Calculated properties

Q: What does r2SCAN+rVV10 with HSE06 band edges give for La on Sr's site in Sr3TeS2 (Immm) (site 4i at 0 0 0.32)?
A: The N<sub>unpaired</sub> (q = +1) is 0.00 and the N<sub>unpaired</sub> (q = 0) is 1.

Task: estimate the r2SCAN+rVV10 with HSE06 band edges result for Sb<sub>Sn</sub> in monoclinic Mg<sub>2</sub>Sn<sub>2</sub>As<sub>3</sub>P (C2, #5).
Answer: N<sub>unpaired</sub> (q = +1) 0.00 and N<sub>unpaired</sub> (q = 0) 1

Q: What does r2SCAN with HSE06 band edges give for Al<sub>i</sub> in monoclinic Al<sub>2</sub>Ge<sub>2</sub>O<sub>7</sub> (C2/c, #15)?
A: The N<sub>unpaired</sub> (q = +3) is 0.00, the N<sub>unpaired</sub> (q = +2) is 1 and the N<sub>unpaired</sub> (q = +1) is 0.00.

Task: estimate the r2SCAN with HSE06 band edges result for F on O's site in tetragonal LaVO4 (I41/amd).
Answer: N<sub>unpaired</sub> (q = +1) 0.00 and N<sub>unpaired</sub> (q = 0) 1

Q: What does r2SCAN with HSE06 band edges give for B<sub>i</sub> in α-Al<sub>2</sub>O<sub>3</sub> (remark: further charges may be stable)?
A: The N<sub>unpaired</sub> (q = +3) is 0.00, the N<sub>unpaired</sub> (q = +2) is 1 and the N<sub>unpaired</sub> (q = +1) is 0.00.

Q: What does r2SCAN+rVV10 with HSE06 band edges give for Cd<sub>i</sub> in tetragonal MgCdSe<sub>2</sub> (P-4m2, #115) (remark: further charges may be stable)?
A: The N<sub>unpaired</sub> (q = +2) is 0.00, the N<sub>unpaired</sub> (q = +1) is 1 and the N<sub>unpaired</sub> (q = 0) is 0.00.

Task: estimate the r2SCAN+rVV10 with HSE06 band edges result for Si<sub>As</sub> in monoclinic SbAsO<sub>4</sub> (P2<sub>1</sub>/m, #11) (remark: further charges may be stable).
Answer: N<sub>unpaired</sub> (q = 0) 1 and N<sub>unpaired</sub> (q = -1) 0.00

Task: estimate the r2SCAN with HSE06 band edges result for Si<sub>As</sub> in orthorhombic SrAgAsO<sub>4</sub> (Cmcm, #63) (remark: further charges may be stable).
Answer: N<sub>unpaired</sub> (q = 0) 1 and N<sub>unpaired</sub> (q = -1) 0.00